Calculations on the (100) AgBi2TaTe2O10 surface (P-1) (slab: large) with the study of adsorption in HSE06+D4 (starting from r²SCAN's structures) yield a CO adsorption energy (HSE06+D4) of -0.79 eV.
With r2SCAN meta-GGA, we obtain for Sr2Zn3In5 (Ibam) a formation energy per atom of -0.40 eV/atom.
With r2SCAN meta-GGA, we obtain for B37N35 (Cm) a volumetric mass density of 2.20 g/cm3, an energy above the lowest-energy combination of other phases of 60 meV per atom and a cohesive energy Ec of 6.79 eV/atom.
With r2SCAN meta-GGA, we obtain for Gd3ErTi4O14 (R-3m) a modulus of rigidity (G) of 108 GPa and a tensile modulus of 276 GPa.
Calculations on CaHfTeO6 (P312) with HSE06 hybrid DFT yield a calculated Eg^dir of 4.88 eV.
With HSE06 hybrid DFT, we obtain for LiCu5Nb2S8 (I-4m2) a calculated band gap of 2.62 eV.
Calculations on BeInSiN3 (Cc) with r2SCAN meta-GGA yield a volumetric mass density of 5.23 g/cm3, an energy above the lowest-energy combination of other phases of 62 meV per atom and a cohesive energy Ec of 5.10 eV/atom.
Calculations on Cu3MgGaGeO6 (C2) with HSE06 hybrid DFT yield a calculated band gap of 2.56 eV.
Calculations on NbTeBr (C2/m) with r²SCAN+D4 yield a modulus of rigidity (G) of 18 GPa and a tensile modulus of 46 GPa.
Calculations on Bi2Mg4O9 (P-3c1) with r2SCAN meta-GGA yield a formation energy per atom of -2.04 eV/atom.
Calculations on Cu4Te5Se (Pmmn) with r²SCAN+rVV10 yield a bulk modulus B0 of 62 GPa.
Calculations on V2Mo2O11 (P21/m) with r²SCAN+rVV10 yield a bulk modulus B0 of 66 GPa.